Simulation summary

When the band of the Si-O stretch of OH bonded to Si (mixed with the bend of OH bonded to Si; motion of the slab's own bonds; the lower in wavenumber of 2 such; one mode per cell) at the reacting site after the step O-SiMe3* + BCl3 → O-BCl2* + SiMe3Cl (earlier: SiMe3(NMe2) binds at O-H and loses NMe2 as HNMe2) on α-cristobalite SiO2(101) with 4.9 single silanols per nm² (1.6 nm² cell) is calculated with GGA-PBEsol (remark: the product may have lower forms), the mean bond distance of the stretching bonds is 1.642 Å.